First-principles data

| formula | symmetry | system | theory | result |
|---|---|---|---|---|
| HfTiSe4 | P-3m1 | Sc dopant on a Hf site (Sc(Hf)), substituted fraction x = 1/6 | r2SCAN+D3(BJ) | computed HOMO-LUMO energy gap ΔE_HL 0.000 eV |
| Ta8Sn (100) surface | I4/mmm | 4.9 Å thick layer | PBEsol | specific surface energy 3.1 J m-2 |
| LiTaF6 (lithium hexafluorotantalate) | R-3 | Pb dopant on a Li site (Pb(Li)), substituted fraction x = 1/4 | r2SCAN | cell length a 5.178 Å; lattice parameter c 14.55 Å; average of the 6 shortest interatomic distances from the doping site 2.420 Å; volumetric strain based on volume per atom 9.080 % |
| MoSi2-type Au2Al | - | Mg dopant on an Al site (Mg(Al)), substituted fraction x = 1/9 | PBEsol | DOS within ~0.4 eV of E_F 0.241 states/eV per atom |
| MAX-phase Ti2GaN | - | Bi dopant on a Ti site (Bi(Ti)), substituted fraction x = 1/16 | BEEF-vdW | DOS within ~0.4 eV of E_F 0.491 states/eV per atom |
| Pd7AlGe2 | I4/mmm | (100) surface, 4.0 Å film | LDA | computed bandgap 0.0 eV |
| MgCdZnTe3 (010) surface | Cm | 6.7 Å thick layer | PBEsol | computed minimum direct band gap 1.907 eV |
| PdNi3 (11-20) surface | R-3m | 5.1 Å thick layer | PBEsol | average distance from each atom to its closest neighbor 2.395 Å; z_max − z_min of the slab's atomic positions 4.165 Å; min. internuclear distance 2.340 Å |